Calculated properties

With DFT (r2SCAN), we obtain for tetragonal Ac4As3Cd4O4P (#107) an enthalpy of formation of -2.04 eV atom⁻¹.

With DFT (r2SCAN), we obtain for triclinic ordered In0.5Ga2Al0.5AsN2 (#1) a mean atomic volume of 14.9 Å³ per atom.